Calculated properties

r2SCAN ΔSCF on r2SCAN+rVV10 geometries predicts that a Hf atom (in Cl3Hf; bonded to 3 Cl, and to N and 2 O of the surface) of the adsorbed product of the step N-H* + HfCl4 → N-HfCl3* + HCl on aminated monoclinic HfO2(001), with 3.8 bridging NH2 and 3.8 bridging OH per nm² (coverage 0.95 per nm²) (remark: its lab check passed, but had no case like this; the surface is metastable, as it has a lower form; the product may have lower forms; less sure for a transition metal in a compound) has a ΔBE(Hf 4f7/2) vs. the substrate peak of 0.16 eV, a Hf 4f7/2 XPS shift due to initial-state effects, measured from the substrate's own peak of 0.06 eV and a final-state contribution to the Hf 4f7/2 core-level shift relative to the substrate peak of 0.10 eV.